Computed values

Within DFT-PBEsol, GaF3 (space group R-3m) is found to have an isotropic shear modulus μ (Hill approximation) of 57.97 GPa, an E_VRH of 149.7 GPa, a C11 of 282.9 GPa, a C12 of 37.87 GPa, a C44 of 33.28 GPa and a Debye temperature (elastic) of 538.0 K.
Within PET-MAD-S 1.6+D3(BJ) (machine-learned potential), NaAuI3 (space group C2/m) is found to have an isotropic shear modulus μ (Hill approximation) of 3.90 GPa, an E_VRH of 10.81 GPa, a Poisson's ratio from the Hill-averaged bulk and shear moduli of 0.385, a longitudinal acoustic velocity (polycrystalline average) of 1.897 km s⁻¹, an isotropic aggregate V_S of 0.822 km s⁻¹ and a Debye temperature (elastic) of 84.88 K.
Within DFT (r2SCAN), B2Al3N5 (space group Imm2) is found to have an isotropic shear modulus μ (Hill approximation) of 171.7 GPa, an E_VRH of 421.9 GPa, a Poisson's ratio from the Hill-averaged bulk and shear moduli of 0.229, an empirically estimated Vickers hardness of 25.92 GPa, a longitudinal acoustic velocity (polycrystalline average) of 12.03 km s⁻¹ and an isotropic aggregate V_S of 7.136 km s⁻¹.
ordered BeMg2.5Zn0.5S4 (space group C2) was studied in MACE-MPA-0 (machine-learned potential), where its isotropic shear modulus μ (Hill approximation) equals 25.51 GPa, its E_VRH equals 67.31 GPa, its frequency of the highest optical mode at Γ in the computed cell equals 469.0 cm⁻¹, its E_mix (ref. BeZn3S4 and BeMg3S4, both I-42m) equals 1.993 meV atom⁻¹, its Poisson's ratio from the Hill-averaged bulk and shear moduli equals 0.320 and its longitudinal acoustic velocity (polycrystalline average) equals 6.384 km s⁻¹.
ZnCN2 (space group R-3m) was studied in PET-MAD-S 1.6+D3(BJ) (machine-learned potential), where its isotropic shear modulus μ (Hill approximation) equals 36.62 GPa, its E_VRH equals 99.88 GPa, its C11 equals 155.1 GPa, its C12 equals 69.95 GPa, its C13 equals 89.35 GPa and its C33 equals 392.2 GPa.
Lu4SiCCl4 (space group P2/m) was studied in SevenNet-l3i5+D3(BJ) (machine-learned potential), where its isotropic shear modulus μ (Hill approximation) equals 19.75 GPa, its E_VRH equals 50.96 GPa, its frequency of the highest optical mode at Γ in the computed cell equals 406.8 cm⁻¹, its E_mix (ref. Lu2CCl2 and Lu2SiCl2, both R-3m) equals 60.35 meV atom⁻¹ and its Poisson's ratio from the Hill-averaged bulk and shear moduli equals 0.290.
Within PET-OMat-S (machine-learned potential), CoIrRu16 (space group C2/m) is found to have an isotropic shear modulus μ (Hill approximation) of 172.1 GPa, an E_VRH of 430.6 GPa, a frequency of the highest optical mode at Γ in the computed cell of 233.2 cm⁻¹, an E_mix (ref. IrRu8 and CoRu8, both I4/mmm) of 1.131 meV atom⁻¹, a Poisson's ratio from the Hill-averaged bulk and shear moduli of 0.251 and a longitudinal acoustic velocity (polycrystalline average) of 6.414 km s⁻¹.
W2Cu5Pt7Ni2 (space group I-42m) was studied in MACE-MPA-0 (machine-learned potential), where its isotropic shear modulus μ (Hill approximation) equals 76.10 GPa, its E_VRH equals 205.1 GPa, its frequency of the highest optical mode at Γ in the computed cell equals 218.8 cm⁻¹, its E_mix (ref. WPt6Ni and WCu6Ni, both P4/mmm) equals -75.44 meV atom⁻¹, its Poisson's ratio from the Hill-averaged bulk and shear moduli equals 0.347 and its longitudinal acoustic velocity (polycrystalline average) equals 4.488 km s⁻¹.
Within PET-OMat-S (machine-learned potential), MoNi2Zn (space group P4/mmm) is found to have an isotropic shear modulus μ (Hill approximation) of 83.53 GPa, an E_VRH of 217.9 GPa, a C11 of 324.4 GPa, a C12 of 101.0 GPa, a C13 of 148.7 GPa and a C33 of 232.9 GPa.
La3FeGa3Ge2 (space group P-62m) was studied in PET-OMat-S (machine-learned potential), where its isotropic shear modulus μ (Hill approximation) equals 37.95 GPa, its E_VRH equals 95.20 GPa, its C11 equals 90.41 GPa, its C12 equals 37.67 GPa, its C13 equals 53.57 GPa and its C33 equals 127.3 GPa.
Within MACE-MPA-0 (machine-learned potential), TiNbMo2N4 (space group P-6m2) is found to have an isotropic shear modulus μ (Hill approximation) of 162.3 GPa, an E_VRH of 422.7 GPa, a C11 of 573.7 GPa, a C12 of 226.2 GPa, a C13 of 218.1 GPa and a C33 of 752.6 GPa.
Within PET-OMat-S (machine-learned potential), Pt3AuPd2Cu6 (space group I4mm) is found to have an isotropic shear modulus μ (Hill approximation) of 47.18 GPa, an E_VRH of 129.4 GPa, a frequency of the highest optical mode at Γ in the computed cell of 221.8 cm⁻¹, an E_mix (ref. Pt2PdCu3 and Au2PdCu3, both P4/mmm) of -5.430 meV atom⁻¹, a Poisson's ratio from the Hill-averaged bulk and shear moduli of 0.371 and a longitudinal acoustic velocity (polycrystalline average) of 4.104 km s⁻¹.
ordered Hf0.5Ti1.5Ru (space group Amm2) was studied in MACE-MPA-0 (machine-learned potential), where its isotropic shear modulus μ (Hill approximation) equals 65.85 GPa, its E_VRH equals 174.8 GPa, its frequency of the highest optical mode at Γ in the computed cell equals 292.0 cm⁻¹, its E_mix (ref. Hf2Ru and Ti2Ru, both I4/mmm) equals 28.18 meV atom⁻¹, its Poisson's ratio from the Hill-averaged bulk and shear moduli equals 0.327 and its longitudinal acoustic velocity (polycrystalline average) equals 5.325 km s⁻¹.
Within DFT-PBEsol, AgCd2AlS4 (space group I-42m) is found to have an isotropic shear modulus μ (Hill approximation) of 19.19 GPa, an E_VRH of 52.55 GPa, a C11 of 83.88 GPa, a C12 of 59.78 GPa, a C13 of 59.41 GPa and a C33 of 79.12 GPa.
Within rVV10, CaFAt (space group P4/nmm) is found to have an isotropic shear modulus μ (Hill approximation) of 15.99 GPa, an E_VRH of 40.35 GPa, a C11 of 78.52 GPa, a C12 of 13.65 GPa and a C13 of 15.46 GPa.
Within MACE-MPA-0 (machine-learned potential), Mn2Co (space group I4_1/amd) (remark: not the ground state) is found to have an isotropic shear modulus μ (Hill approximation) of 97.79 GPa, an E_VRH of 236.6 GPa, a C11 of 211.0 GPa, a C12 of 117.5 GPa, a C13 of 93.75 GPa and a C33 of 195.5 GPa.